First-principles data

[B3LYP-D4/C-PCM] sixth transition state in the aqueous cleavage of the Si-N bond of Si(NH2)3-N(CH3)SiH3 (a cluster model of SiCN) by HF with H3O⁺, 3 further explicit waters, etchant at 1 mol/L, its parts already together, associative path; at this point: H transfer: length of the Si–N bond to the leaving group = 1.992 Å, imaginary-mode frequency ν_i (magnitude) = 992 1/cm
[ωB97X-D3(BJ)] transition state of the gas-phase ligand exchange Sb(N(CH3)2)3 + SiH2Cl2 → Sb(N(CH3)2)2Cl + SiH2ClN(CH3)2, singlet pathway: length of the developing silicon–nitrogen bond = 1.92 Å, MBO of the forming Si–N bond = 0.75
[B3LYP-D4/C-PCM] TS1 for hydrolysis of the Si-N bond by water in the silicon nitride cluster Si(OH)3-NHSiH3, aqueous, 1 further explicit water, in pure water, associative path; at this point: Si-O forms and 2 H transfers: length of the Si–N bond to the leaving group = 1.947 Å, imaginary-mode frequency ν_i (magnitude) = 961 1/cm, r(Si–O, forming) = 1.999 Å, bond angle between the attacking and departing groups = 177 deg
[B3LYP-D4/C-PCM] first intermediate in the aqueous cleavage of the Si-N bond of Si(OH)3-NHSi(OH)3 (a cluster model of silicon nitride) by F⁻ with NH4⁺, 3 further explicit waters, etchant at 1 mol/L, its parts already together, associative path; at this point: adduct: length of the Si–N bond to the leaving group = 1.747 Å, Si–F bond distance (new bond) = 1.779 Å, bond angle between the newly attached and departing groups = 89 deg
[B3LYP-D4/C-PCM] aqueous OH⁻ + SiF3-NHSi(NH2)3 (nitride cluster model), fourth transition state of Si-N bond cleavage, 3 further explicit waters, etchant at 1 mol/L, associative path; at this point: Si-N breaks: length of the Si–N bond to the leaving group = 2.302 Å, imaginary-mode frequency ν_i (magnitude) = 160 1/cm
[B3LYP-D4/C-PCM] the first intermediate in the aqueous cleavage of the Si-N bond of SiF3-N(SiH3)2 (a cluster model of silicon nitride) by F⁻, 1 further explicit water, etchant at 1 mol/L, associative path; at this point: adduct: length of the Si–N bond to the leaving group = 1.736 Å
[ωB97X-D3(BJ)] the gas-phase protolysis SiH3N(CH3)2 + (CH3)3CNH2 → SiH3NHC(CH3)3 + HN(CH3)2: newly formed Si–N bond distance in product 1 = 1.72 Å, MBO of the newly formed Si–N bond in product 1 = 1.12, partial atomic charge (Hirshfeld) on Si in product 1 = 0.33 e, d(H–N) of the new bond in the second product = 1.01 Å, second-product Mayer bond order for the newly created H–N bond = 0.98
[B3LYP-D4/C-PCM] the second transition state in the aqueous cleavage of the Si-N bond of SiF3-NHSiH3 (a cluster model of silicon nitride) by HF2⁻, 2 further explicit waters, etchant at 1 mol/L, associative path; at this point: H transfer: length of the Si–N bond to the leaving group = 1.790 Å, imaginary-mode frequency ν_i (magnitude) = 344 1/cm
[B3LYP-D4/C-PCM] first intermediate in the aqueous cleavage of the Si-N bond of Si(SiH3)2(NH2)-NHSiH3 (a cluster model of silicon-rich nitride) by HF with H3O⁺, 3 further explicit waters, etchant at 1 mol/L, its parts already together, associative path; at this point: adduct: length of the Si–N bond to the leaving group = 1.762 Å, Si–F bond distance (new bond) = 1.793 Å, bond angle between the newly attached and departing groups = 90 deg
[B3LYP-D4/C-PCM] the second transition state in the aqueous cleavage of the Si-N bond of Si(NH2)2(OH)-NH2 (a cluster model of silicon nitride) by two HF, 3 further explicit waters, etchant at 1 mol/L, its parts already together, associative path; at this point: H transfer: length of the Si–N bond to the leaving group = 1.992 Å, imaginary-mode frequency ν_i (magnitude) = 55 1/cm
[B3LYP-D4/C-PCM] seventh transition state in the aqueous cleavage of the Si-N bond of Si(NH2)3-N(SiH3)2 (a cluster model of silicon nitride) by water (helped by H3PO4), 3 further explicit waters, etchant at 1 mol/L, associative path; at this point: Si-N breaks: length of the Si–N bond to the leaving group = 2.698 Å, imaginary-mode frequency ν_i (magnitude) = 67 1/cm
[B3LYP-D4/C-PCM] wet-etch intermediate for aqueous cleavage of the Si-N bond in Si(NH2)3-NH2, a cluster representing silicon nitride, by H3PO4, 6 further explicit waters, etchant at 1 mol/L, associative path; at this point: adduct: length of the Si–N bond to the leaving group = 1.932 Å, Si–O bond distance (new bond) = 1.676 Å, bond angle between the newly attached and departing groups = 88 deg
[B3LYP-D4/C-PCM] first intermediate in the aqueous cleavage of the Si-N bond of SiF2-NH in the ring SiF2NH(SiH2NH) (a cluster model of silicon nitride) by HF2⁻, 3 further explicit waters, etchant at 1 mol/L, associative path; at this point: adduct: length of the Si–N bond to the leaving group = 1.864 Å
[B3LYP-D4/C-PCM] fourth intermediate in the aqueous cleavage of the Si-N bond of Si(NH2)F2-NHSiH3 (a cluster model of silicon nitride) by H2F3⁻, 3 further explicit waters, etchant at 1 mol/L, associative path; at this point: adduct: length of the Si–N bond to the leaving group = 1.990 Å, Si–O bond distance (new bond) = 1.730 Å, bond angle between the newly attached and departing groups = 90 deg
[B3LYP-D4/C-PCM] wet-etch intermediate for aqueous cleavage of the Si-N bond in Si(OH)3-NHSi(NH2)3, a cluster representing silicon nitride, by H3PO4, 3 further explicit waters, etchant at 1 mol/L, associative path; at this point: adduct: length of the Si–N bond to the leaving group = 2.096 Å
[B3LYP-D4/C-PCM] TS3 for water cleavage of the Si–N bond in SiF3–NHSiH3, a silicon nitride cluster model, in aqueous solution, 4 further explicit waters, in pure water, associative path; at this point: H transfer: length of the Si–N bond to the leaving group = 1.796 Å, imaginary-mode frequency ν_i (magnitude) = 975 1/cm
[B3LYP-D4/C-PCM] second intermediate (INT2) in Si-N bond cleavage by HF2⁻(aq) in silicon nitride represented by the cluster SiF3-N(SiH3)2, 6 further explicit waters, etchant at 1 mol/L, associative path; at this point: adduct: length of the Si–N bond to the leaving group = 1.829 Å
[B3LYP-D4/C-PCM] second transition state for cleavage of the Si-N bond in the silicon nitride cluster model Si(NH2)2(OH)-NHSiH3 by aqueous OH⁻, 2 further explicit waters, etchant at 1 mol/L, associative path; at this point: Si-N breaks and 2 H transfers: length of the Si–N bond to the leaving group = 2.038 Å, imaginary-mode frequency ν_i (magnitude) = 1055 1/cm
[ωB97X-D3(BJ)] transition state of the gas-phase ligand exchange Hf(N(CH3)2)4 + SiH(CH3)3 → HfH(N(CH3)2)3 + Si(CH3)3(N(CH3)2), singlet pathway: length of the developing silicon–nitrogen bond = 2.04 Å, MBO of the forming Si–N bond = 0.59
[B3LYP-D4/C-PCM] IM2 in aqueous H3PO4/H3O⁺ cleavage of the Si–N bond of the silicon nitride model cluster Si(NHSiH3)(NH2)2–NH2, 3 further explicit waters, etchant at 1 mol/L, its parts already together, associative path; at this point: adduct: length of the Si–N bond to the leaving group = 1.975 Å, Si–O bond distance (new bond) = 1.689 Å, bond angle between the newly attached and departing groups = 88 deg
[B3LYP-D4/C-PCM] second transition state in the aqueous cleavage of the Si-N bond of Si(NHSiH3)F2-NHSiH3 (a cluster model of silicon nitride) by two HF, 3 further explicit waters, etchant at 1 mol/L, its parts already together, associative path; at this point: H transfer: length of the Si–N bond to the leaving group = 1.793 Å, imaginary-mode frequency ν_i (magnitude) = 748 1/cm
[ωB97X-D3(BJ)] reactant complex of the gas-phase ligand exchange Ir(Me-amd)(CO)2 + SiH2Cl2 → IrCl(CO)2 + SiH2ClN(C(CH3)(NCH3))(CH3), singlet; Me-amd: N,N'-dimethylacetamidinate: Si–N distance (bond formed in the reaction) = 2.90 Å, Mayer bond order of the Si–N bond formed in the reaction = 0.07
[B3LYP-D4/C-PCM] the second transition state in the aqueous cleavage of the Si-N bond of Si(OH)3-NH2 (a cluster model of silicon nitride) by H3PO4, 6 further explicit waters, etchant at 1 mol/L, associative path; at this point: Si-N breaks: length of the Si–N bond to the leaving group = 2.554 Å, imaginary-mode frequency ν_i (magnitude) = 153 1/cm
[B3LYP-D4/C-PCM] the second intermediate in the aqueous cleavage of the Si-N bond of Si(OH)3-NHSiH3 (a cluster model of silicon nitride) by water, 4 further explicit waters, in pure water, associative path; at this point: adduct: length of the Si–N bond to the leaving group = 1.965 Å
[B3LYP-D4/C-PCM] TS2 for Si–N bond cleavage of Si(NH2)(OH)2–NHSiH3 by OH⁻/N(CH3)4⁺ in water, a cluster model of Si₃N₄, 3 further explicit waters, etchant at 1 mol/L, its parts already together, associative path; at this point: 2 H transfers: length of the Si–N bond to the leaving group = 1.747 Å, imaginary-mode frequency ν_i (magnitude) = 1039 1/cm
[B3LYP-D4/C-PCM] second intermediate in the aqueous cleavage of the Si-N bond of Si(NHSiH3)(OH)2-NHSiH3 (a cluster model of silicon nitride) by two HF, 3 further explicit waters, etchant at 1 mol/L, its parts already together, associative path; at this point: adduct: length of the Si–N bond to the leaving group = 1.977 Å, Si–F bond distance (new bond) = 1.717 Å, bond angle between the newly attached and departing groups = 177 deg
[B3LYP-D4/C-PCM] the second intermediate in the aqueous cleavage of the Si-N bond of SiF2-NH in the ring SiF2NH(SiH2NH) (a cluster model of silicon nitride) by HF, 3 further explicit waters, etchant at 1 mol/L, associative path; at this point: adduct: length of the Si–N bond to the leaving group = 2.032 Å
[ωB97X-D3(BJ)] intermediate of the gas-phase ligand exchange Ta(N(CH3)2)5 + SiH2Cl2 → TaH(N(CH3)2)4 + SiHCl2N(CH3)2, in the singlet state, with the new bonds and those yet to be cleaved: Si–N distance (bond formed in the reaction) = 1.81 Å, Mayer bond order of the Si–N bond formed in the reaction = 0.88
[B3LYP-D4/C-PCM] the third transition state in the aqueous cleavage of the Si-N bond of Si(NH2)(OH)2-NHSiH3 (a cluster model of silicon nitride) by water (helped by NH3), 3 further explicit waters, etchant at 1 mol/L, associative path; at this point: H transfer: length of the Si–N bond to the leaving group = 1.891 Å, imaginary-mode frequency ν_i (magnitude) = 951 1/cm
[B3LYP-D4/C-PCM] second reaction intermediate for Si–N bond cleavage by HF in the silicon nitride cluster model SiF3-N(SiH3)2 in aqueous solution, 2 further explicit waters, etchant at 1 mol/L, associative path; at this point: adduct: length of the Si–N bond to the leaving group = 1.948 Å